Calculated properties

When an atomically thin sheet of SnBr2 is calculated with DFT-PBEsol, the IP is 6.4 eV.
When an atomically thin sheet of MoS2 (constrained to the MoSe2 lattice) is calculated with DFT-r2SCAN, the conduction band minimum below the vacuum level is 5.1 eV.
When rhombohedral ZrSi3C2Ge2 (R3m) is calculated with DFT (LDA), the density of states N(E) averaged over approximately E_F ± 0.2 eV is 0.377 states/eV per atom.
When Cs2MoNaF6 (Fm-3m) is calculated with HSE06@PBE, the net spin moment is 0.3 μ_B/atom.